Simulation summary

Q: What does DFT-r2SCAN give for an O atom (bonded to 1 In, 1 Ga and 1 Zn; 2.70 Å from the defect) at an O vacancy holding two H (charge +2; as one H on metal and a hydroxyl; the missing O was bonded to 2 Ga and 2 Zn; nearest metals Ga at 1.8 Å, Ga at 1.9 Å, Zn at 2.6 Å, Zn at 3.4 Å and Zn at 3.6 Å) in amorphous InGaZnO₄ with a low mass density of 5.24 g cm⁻³ (remark: not checked against measurements; a learned potential made the glass; includes a lasting rearrangement of the glass; without the cell's charged background, about 0.2 eV higher per unit of positive charge; with the core hole its sign may differ)?
A: The initial-state O 1s binding-energy shift (relative to its element's mean in the defect-free film) is 0.23 eV and the initial-state O 1s binding-energy shift (relative to the same atom without the defect) is -0.03 eV.